* tetragonal CaZnSnN2 in P4/nmm, tetragonal: r²SCAN crystallographic density D_x 4.64 g cm⁻³, decomposition energy (negative if stable) 246 meV/atom, cohesive energy E_c 3.55 eV/atom, total density of states (TDOS) at E_F 0.41 per eV per atom
* tetragonal Sc2Rh in P4/mmm, tetragonal: r²SCAN crystallographic density D_x 5.50 g cm⁻³, cohesive energy E_c 5.19 eV/atom, total density of states (TDOS) at E_F 0.468 per eV per atom
* Zr2SnO6 in P21/c: r2SCAN+rVV10 crystallographic density D_x 6.24 g cm⁻³, decomposition energy (negative if stable) 57 meV/atom, cohesive energy E_c 6.74 eV/atom
* SrNi5Si2P in Cmcm: r²SCAN crystallographic density D_x 6.27 g cm⁻³, cohesive energy E_c 4.85 eV/atom, total density of states (TDOS) at E_F 0.415 per eV per atom
* tetragonal Cu2Au4O3 in P-4m2, tetragonal: r²SCAN crystallographic density D_x 12.98 g cm⁻³, decomposition energy (negative if stable) 118 meV/atom, cohesive energy E_c 3.60 eV/atom, total density of states (TDOS) at E_F 0.28 per eV per atom
* monoclinic CuO in P21/c, monoclinic: r2SCAN+U crystallographic density D_x 6.34 g cm⁻³, decomposition energy (negative if stable) 28 meV/atom; vs measured: CuO (monoclinic, C2/c): density 6.4 g/cm³ (298 K)
* cubic Fe9Rh4Pd3 in Pm-3m, cubic: r²SCAN crystallographic density D_x 9.53 g cm⁻³, decomposition energy (negative if stable) 72 meV/atom, cohesive energy E_c 4.87 eV/atom, total density of states (TDOS) at E_F 0.94 per eV per atom
* MnFe6Sc4GaO18 in P21/c: r2SCAN+U+rVV10 crystallographic density D_x 4.74 g cm⁻³, decomposition energy (negative if stable) 63 meV/atom
* hexagonal ZrTi2 in P6/mmm, hexagonal: r²SCAN crystallographic density D_x 5.27 g cm⁻³, cohesive energy E_c 4.99 eV/atom, total density of states (TDOS) at E_F 0.805 per eV per atom
* orthorhombic Mo2FeNi3Si3 in Pnma, orthorhombic: r²SCAN crystallographic density D_x 7.62 g cm⁻³, decomposition energy (negative if stable) 31 meV/atom, cohesive energy E_c 5.32 eV/atom, total density of states (TDOS) at E_F 0.50 per eV per atom
* monoclinic Sr2SbF in C2/m, monoclinic: r²SCAN crystallographic density D_x 4.55 g cm⁻³, decomposition energy (negative if stable) 177 meV/atom, cohesive energy E_c 3.97 eV/atom
* monoclinic Au2IrO3 in Pm, monoclinic: r²SCAN crystallographic density D_x 12.20 g cm⁻³, decomposition energy (negative if stable) 72 meV/atom, cohesive energy E_c 4.19 eV/atom, total density of states (TDOS) at E_F 0.33 per eV per atom